First-principles data

[HSE06 on r2SCAN geometries] amorphous In-Ga oxide (In:Ga = 1:1), O atom (bonded to 1 In and 2 Ga; 3.63 Å from the defect) at interstitial H (charge +1; as a hydroxyl; nearest metals Ga at 2.4 Å, Ga at 2.7 Å, In at 2.8 Å, In at 2.8 Å and In at 2.8 Å) (remark: such values missed their lab check; a learned potential made the glass): ¹⁷O QCC (C_Q) = 4.18 MHz
[BEEF-vdW on rev-vdW-DF2 geometries] 4H-polytype SiC(0001) with every topmost Si atom bearing one OH, ordered monolayer of the silanetriol C10H7F17O3Si (O-H* + R-Si(OH)3 → O-Si(OH)2R* + H2O, R = 1H,1H,2H,2H-perfluorodecyl), 3.05 molecules/nm², 1 per cell (remark: this kind of calculation missed its lab check; on the hexagonally stacked one of this polytype's two terraces; such changes were mostly too negative; the silanes aren't cross-linked; the uncoated slab has two close forms, which differ in work function; the reference surface relaxed to a lower form): coating-induced work function change Δφ from the vacuum level shift under flat-band conditions = 1.11 eV
[r2SCAN meta-GGA] hexagonal gallium nitride, S_{N}–Be_{Ga} complex, charge 0, Cs symmetry, local vibrational mode: the 3rd highest of 5, mostly of atoms other than the defect's Be, in a phonon gap: squared amplitude of the normalised mass-weighted eigenvector on one S atom at a distance of 2.14 Å from the defect Be = 0.72, largest single-atom fractional contribution to the kinetic energy of the mode among 3 nearby gallium atoms = 0.10, normalized kinetic energy distribution (KED) weight of the Ga atom contributing 2nd most to the mode out of 3 nearby = 0.04, fraction of the mode's kinetic energy on a nearby Ga atom (3rd largest contribution among 3 such atoms) = 0.04
[r2SCAN meta-GGA] molybdenum mononitride (MoN) (Pnma), bound B–vacancy pair, with the vacancy on the Mo site, (remark: not checked against measurements): log10 of the vacancy-to-host-atom ratio at which half of the boron is trapped at 100 °C = -35.7, log10 of the vacancy-to-host-atom ratio at which half of the boron is trapped at 400 °C = -19.7, log10 of the vacancy-to-host-atom ratio at which half of the boron is trapped at 800 °C = -12.2
[DFT-LDA] La-V co-doped m-HfO2 (P21/c), 9.38 cat% La and 9.38 cat% V, fully relaxed, single Hf26La3V3O64 SQS (remark: not checked against measurements; the polar phase is strongly distorted): E − E_Pca2_1 = 5.2 meV per formula unit
[PBEsol ΔSCF on r2SCAN+rVV10 geometries] TMS-functionalized α-cristobalite SiO2(101) with 2.4 O-TMS and 2.4 OH per nm², surface C atom (bonded to 3 H, and to C of the adsorbate; 0.1 Å below the adsorbate-free surface's top heavy atom) beside reacted COS (turned into C2H3OS (with CH3 from the slab, on Si)), coverage = 0.61/nm2 (remark: its lab check passed, but had no case like this; one of several forms of this termination; other products may be lower): E_B(C 1s) (adsorbate-free surface E_vac = 0, calibrated to one experimental line) = 289.96 eV
[DFT (PBEsol)] amorphous Si3N4 surface terminated with 4.3 NH2 and 4.3 NH groups per nm², band of the N-H stretch of hydrogen-bonded NH bonded to two Si (one mode per cell) at the reacting site before the step N-H* + Hf(NMe2)4 → N-Hf(NMe2)3* + HNMe2, cell area 1.2 nm² (remark: not checked against measurements; one small patch, and a learned potential made the glass): IR intensity per cell from the dynamic dipole normal to the surface = 38 km/mol
[r2SCAN+rVV10] acetic acid adsorbed on chlorinated α-Al2O3(0001), with 5.1 terminal Cl and 5.1 bridging OH per nm², associative (non-dissociative) adsorption at 0.73 nm⁻² (remark: not checked against measurements): E_ads (negative for stable adsorption) = -1.17 eV